Calculated properties

[r²SCAN+U] Na2V(PO4)2 in #147 (remark: the magnetic order is undecided): maximum local moment m_max = 0.84 μB, saturation magnetization = 0.07 T, E(lowest non-FM order) − E(FM) = 0.0 meV per magnetic atom
[LDA against the same mixture relaxed again] NaTi5O4 in #164, compare: mixture: E(compound) − E(competing-phase mixture) in DFT-LDA = 69 meV atom⁻¹
[DFT-r2SCAN] CaCoPt4AuSn in #123: D_calc = 14.78 g cm⁻³, cohesive energy Ec = 4.97 eV per atom, density of states at the Fermi level = 0.44 per eV per atom
[r²SCAN+rVV10] Cu15Sn16I in #166: volume = 19.3 Å³/atom
[DFT-r2SCAN] Ba2Ir3O8 in #12: D_calc = 8.27 g cm⁻³, ΔE vs. competing phases = 42 meV atom⁻¹, cohesive energy Ec = 5.29 eV per atom
[DFT-r2SCAN] K2PdSi5S12 in #12: ΔEf = -0.87 eV per atom
[r²SCAN+rVV10] AlSiNTe2 in #156, (11-20) face: surface energy γ = 0.35 J/m^2
[DFT-r2SCAN] orthorhombic silver(I) chromate: D_calc = 5.75 g cm⁻³, ΔE vs. competing phases = -54 meV atom⁻¹, cohesive energy Ec = 4.11 eV per atom [measured: density 5.63 g/cm³ (298 K)]
[DFT-r2SCAN] Zr4SiC2 in #63: modulus of rigidity = 103 GPa, Young modulus = 256 GPa
[r²SCAN+rVV10] Mg2IrGa in #194: D_calc = 7.48 g cm⁻³, ΔE vs. competing phases = -38 meV atom⁻¹, cohesive energy Ec = 4.04 eV per atom, density of states at the Fermi level = 0.51 per eV per atom
[DFT-r2SCAN] ordered In0.2Al0.8N in #82: volume = 11.3 Å³/atom
[DFT-r2SCAN] BeSi30N40 in #6: bulk elastic modulus = 246 GPa
[DFT-r2SCAN] Pd4CuAg in #164, (01-13) face: surface energy γ = 1.48 J/m^2
[DFT-r2SCAN] Sc8WN10 in #12, (151) face: VBM depth below vacuum = 3.99 eV
[r²SCAN+rVV10] (H3O)Hg(HF)F3 in #164: D_calc = 4.21 g cm⁻³, ΔE vs. competing phases = 92 meV atom⁻¹, cohesive energy Ec = 3.08 eV per atom
[DFT-r2SCAN] Ni2CuIn6 in #140: bulk elastic modulus = 82 GPa
[DFT-r2SCAN] Ag15Hg2Al15O32 in #12: ΔEf = -2.03 eV per atom
[DFT-r2SCAN] NbWC2 in #194: volume = 10.7 Å³/atom
[r²SCAN+rVV10] NaCuSnTe2 in Pnma: theoretical energy band gap = 0.19 eV
[DD-RSH-CAM with spin-orbit coupling] HgAl2SiO6 in #5: theoretical energy band gap = 5.07 eV
[r²SCAN+rVV10] ordered Cd0.25Zn0.75S in #31, (100) face: surface energy γ = 0.61 J/m^2
[r²SCAN+rVV10] BiO(HCO3) in #14: volume = 10.8 Å³/atom
[DFT-r2SCAN] Ho2ZrRu2Si3 in #63 (remark: 4f moments left out): magnetization M = 0.00 μB per atom
[r²SCAN+rVV10] Cu2WSe4 in I-42m, (001) surface: surface energy γ = 0.17 J/m^2
[DFT-HSE06] Sc2Zr3N6 in #12: theoretical smallest direct gap = 2.06 eV, theoretical energy gap including spin-orbit interaction = 1.43 eV
[NEVPT2] ZnTaAsO6 in P312: Ni²⁺ ³A_2 → ³T_2 transition energy = 0.68 eV, ³T1(F) crystal-field transition energy of divalent nickel = 1.17 eV, Ni²⁺ ³T_1(P) band position = 2.91 eV
[DFT-r2SCAN] LiHgCd3InTe2Se4 in P-421m, (001) surface: surface energy γ = 0.25 J/m^2
[HSE06+D3] Mg2SnGeAs4 in I-42m: theoretical smallest direct gap = 0.68 eV, D_calc = 4.50 g cm⁻³, ΔE vs. competing phases = 63 meV atom⁻¹
[r²SCAN+rVV10] MgNi3B in #221: bulk elastic modulus = 168 GPa
[DFT-r2SCAN] Cr4C3N in #187: cohesive energy Ec = 5.30 eV per atom, density of states at the Fermi level = 0.279 per eV per atom
[r²SCAN+rVV10] In2Te2S in #44: D_calc = 5.25 g cm⁻³, ΔE vs. competing phases = 45 meV atom⁻¹, cohesive energy Ec = 3.17 eV per atom
[r²SCAN+rVV10] Mg4Rh7Sb6 in #229: modulus of rigidity = 69 GPa, Young modulus = 177 GPa